r²SCAN+U gives MnFeRe2O8 [Cm] a total magnetic moment per atom of 0.00 μB per atom.

DFT-HSE06 predicts that rock-salt europium monoselenide [Fm-3m] has a total magnetic moment per atom of 3.50 μB per atom. Experiment gives it a saturation moment per atom of 3.38 μB.

PBE0 predicts that Rb3TlF6 [I4/mmm] has a total magnetic moment per atom of 0.00 μB per atom.

DFT-r2SCAN gives monoclinic sodium aluminum hexafluoride a total magnetic moment per atom of 0.00 μB per atom.